First-principles data

Compound	Symmetry	Method	Density of states within about 0.4 eV of the Fermi level [states/eV per atom]
Hf$_2$InN	P6$_3$/mmc, hexagonal	DFT (r2SCAN)	0.334
Ru$_2$Ni$_3$Al$_5$	Cmmm, orthorhombic	LDA (VWN)	0.439